4H-SiC (P63mc), Pb on Si's site, 4H polytype, hexagonal (h) Si site, neutral by HSE06 (remark: from a small supercell, whose images affect the defect strongly) → on-site force constant of Pb (softest direction) 24.1 eV/Å², on-site force constant of Pb (intermediate direction) 24.8 eV/Å², on-site force constant of Pb (stiffest direction) 24.8 eV/Å²